Computed values

PBE+D3(BJ) run on InGaPSb (space group P3m1), (11-20) surface, 8.5 Å film finished: CBM depth below vacuum = 3.75 eV
PBEsol run on tetragonal CoRuTaTi(110) (space group P4mm), 8.6 Å thick film finished: average nearest-neighbor distance = 2.530 angstrom, extent of the slab's atomic coordinates along the surface normal = 6.594 angstrom, smallest interatomic separation = 2.383 angstrom
RPBE run on monoclinic GeN4Si2 (space group P21/m), neutral vacancy on the N sublattice (site 1 of 4), 28-atom supercell, elemental reference states (remark: doubtful: it includes the strain energy of another functional's geometry) finished: E_f = 2.88 eV
PBEsol run on tetragonal SrC2 (space group I4/mmm), (110) surface, 8.7 Å film (remark: doubtful: it includes the strain energy of another functional's geometry) finished: surface energy γ = 0.40 J m⁻²
rVV10 run on orthorhombic CuSe2(100), 15.0 Å thick film (remark: doubtful: it includes the strain energy of another functional's geometry) finished: surface energy γ = 0.54 J m⁻²
EAM (force field) run on rhombohedral Al3Co(11-20) (space group R-3m), 5.6 Å thick film finished: surface energy γ = 1.88 J m⁻²
PBEsol run on monoclinic ordered In0.5Ga0.5Sb (space group Cm), Pb-on-Ga substitution (6-fold site), 1-in-8 replacement finished: density of electronic states g(E) within roughly 0.4 eV on either side of the Fermi level = 0.401 states/eV per atom
PBEsol run on rhombohedral ordered Ge1.5Si1.5N4 (space group R3), neutral vacancy on the N sublattice (next to 3 Si), 28-atom supercell, elemental reference states (remark: doubtful: it includes the strain energy of another functional's geometry) finished: E_f = 5.30 eV